DFT results

ordered Sc₀.₅Al₀.₅N [P3m1], (11-20) surface plane, film thickness 8.3 Å by PBEsol => surface energy 1.6 J m⁻²
Rh₃W [P6₃/mmc], (0001) surface plane, film thickness 10.8 Å by PBE => surface energy 2.6 J m⁻²
HgAg₂SiTe₄ [I-42m], (100) surface plane, film thickness 15.7 Å by r2SCAN => surface energy 0.4 J m⁻²
In2AlAsSb2 [P3m1], (11-20) surface, 4.5 Å film by PET-OMAD-S (machine-learned potential) => surface energy 0.4 J m⁻²
Pt2GeSi [Pmc21], (010) surface, 6.0 Å film by PET-MAD-S 1.6 (machine-learned potential) => surface energy 1.7 J m⁻²
CoRh [P-6m2], (11-20) surface plane, film thickness 6.6 Å by PBE => surface energy 2.3 J m⁻²
Ga₂InPSb₂ [I-4m2], (100) surface plane, film thickness 8.5 Å by PBEsol+D3(BJ) (remark: doubtful: it includes the strain energy of another functional's geometry) => surface energy 0.8 J m⁻²
ThCr2Si2-type Co₂SrP₂ [I4/mmm], (101) surface plane, film thickness 3.5 Å by MACE-MPA-0 (machine-learned potential) => surface energy 1.2 J m⁻²
ordered Ge₀.₅Si₀.₅O₂ [Cmmm], (100) surface plane, film thickness 9.2 Å by PW91 (remark: doubtful: it includes the strain energy of another functional's geometry) => surface energy 1.1 J m⁻²
vacancy-ordered double perovskite cesium hexachlorotungstate(IV), (110) surface plane, film thickness 14.3 Å by vdW-DF-C09 (remark: doubtful: it includes the strain energy of another functional's geometry) => surface energy 0.3 J m⁻²
Li₂FCl [P3m1], (11-20) surface plane, film thickness 10.7 Å by PBE => surface energy 0.0 J m⁻²
NbTiO₄ [I-4m2], (100) surface plane, film thickness 3.9 Å by PBE => surface energy 0.5 J m⁻²
ZrTiO4 [P2/c], (001) surface, 10.3 Å film by LDA => surface energy 1.3 J m⁻²
Al₁₂W [Im-3], (001) surface plane, film thickness 7.6 Å by PET-OMat-S (machine-learned potential) => surface energy 1.2 J m⁻²
Nb₂TaN₃ [Cm], (010) surface plane, film thickness 4.4 Å by PBEsol => surface energy 3.3 J m⁻²
InBP₂ [R3m], (11-20) surface plane, film thickness 3.6 Å by r²SCAN+rVV10 (remark: doubtful: it includes the strain energy of another functional's geometry) => surface energy 0.3 J m⁻²
ordered NiGe₀.₅Si₀.₅ [P2₁], (001) surface plane, film thickness 13.7 Å by PET-OMat-S (machine-learned potential) => surface energy 0.7 J m⁻²
RuC2 [Pmmn], (100) surface, 6.4 Å film by optB88-vdW (remark: doubtful: it includes the strain energy of another functional's geometry) => surface energy 3.4 J m⁻²
MgBe₂Pb₂S₅ [C2/m], (100) surface plane, film thickness 19.3 Å by PBEsol (remark: doubtful: it includes the strain energy of another functional's geometry) => surface energy 0.2 J m⁻²
α-cristobalite SiO2 [P41212], (100) surface, 7.6 Å film by PBE => surface energy 0.5 J m⁻² [measured: SiO2 (phase not stated): mean surface energy 0.287 J/m² (surface free energy in vacuo)]
BiCuTeSe [Pmc2₁], (010) surface plane, film thickness 4.4 Å by PW91 (remark: doubtful: it includes the strain energy of another functional's geometry) => surface energy 0.1 J m⁻²
KNaI2 [R-3m], (11-20) surface, 7.1 Å film by PBE+D4 (remark: doubtful: it includes the strain energy of another functional's geometry) => surface energy 0.2 J m⁻²
selenium monosulfide [P4/mmm], (001) surface plane, film thickness 13.7 Å by vdW-DF2 (remark: doubtful: it includes the strain energy of another functional's geometry) => surface energy 0.3 J m⁻²
TaN [P-62m], (10-10) surface, 7.5 Å film by PBE => surface energy 2.6 J m⁻²